Simulation summary

formula & symmetry & system & functional & remark & result \\
\hline
monoclinic Y$_3$Zn$_2$Si$_4$ & C2/m & (001) surface, 15.7 Å thick film & vdW-DF2 & doubtful: it includes the strain energy of another functional's geometry & E$_{surf}$ 0.84 J/m^2 \\
AlGeO3 & P-31m & - & DFT-HSE06 & - & atomic volume 11.6 Å³/atom \\
Ag6TeO6 & R-3 & (11-20) surface, 5.1 Å film & DFT-r2SCAN & - & ionization potential (IP) 5.01 eV \\
orthorhombic ScIn$_3$GaN$_5$ & Imm2 & (100) surface, 5.2 Å thick film & HISS & doubtful: the cells may differ in a second way, such as a distortion that only some of them made, so their differences needn't come from the stated change & E$_{vac}$ − E$_{CBM}$ 4.12 eV \\
triclinic Na$_2$SVO$_4$F$_3$ & P$\bar{1}$ & neutral O vacancy defect ($\mathrm{Va_{O}}$) (site 4 of 4), 44-atom supercell, elemental reference states & DFT-HSE06 & doubtful: it includes the strain energy of another functional's geometry & defect formation enthalpy ΔH$_f$ 2.75 eV \\
triclinic Pd$_5$Au$_4$Ag$_2$ & P$\bar{1}$ & (010) surface, 9.6 Å thick film & DFT-PBEsol & - & work function 5.11 eV \\
rock-salt SrS & Fm$\bar{3}$m & (001) surface, 9.0 Å thick film & PET-OMat-S (machine-learned potential) & - & E$_{surf}$ 0.38 J/m^2 \\
La3P2 & R-3m & - & PET-OMAD-S (machine-learned potential) & - & frequency of the lowest Γ-point optical mode (negative values denote imaginary frequencies) 53.10 cm-1 \\
monoclinic In$_3$PAs$_2$ & P2$_1$ & neutral As vacancy defect ($\mathrm{Vac_{As}}$) (site 1 of 2), 24-atom supercell, elemental reference states & DFT-r2SCAN & - & defect formation enthalpy ΔH$_f$ 2.81 eV \\
tetragonal Al$_2$NP & P$\bar{4}$m2 & - & rev-vdW-DF2 & doubtful: the average over energy may be far from the value at the Fermi level itself, and can even change the other way & electronic density of states near the Fermi level (within about 0.4 eV) 0.148 states/eV per atom \\
tetragonal Ge$_{13}$C & I$\bar{4}$m2 & Sb at the Ge position ($\mathrm{Sb_{Ge}}$) (site 4 of 7), 1/26 substitution & N12 & - & electronic density of states near the Fermi level (within about 0.4 eV) 0.163 states/eV per atom \\
rhombohedral TiCuAl$_2$ & R$\bar{3}$m & (11$\bar{2}$0) surface, 4.2 Å thick film & r2SCAN+D3(BJ) & - & electronic density of states near the Fermi level (within about 0.2 eV) 0.804 states/eV per atom \\